La3AuS6 (space group P-1)
functional: SevenNet-0 (machine-learned potential)
GH: 14.11 GPa
modulus of elasticity (Hill average): 38.50 GPa
Poisson's ratio (Hill): 0.364
polycrystalline longitudinal sound velocity: 3.587 km/s
aggregate shear-wave velocity VS: 1.657 km/s
Debye temperature (elastic): 187.5 K

VPd6Cu5 (space group Cmmm), (010) surface, 11.7 Å film
functional: r2SCAN meta-GGA
electronic DOS in a window of about ±0.2 eV centered on the Fermi energy: 0.504 states/eV per atom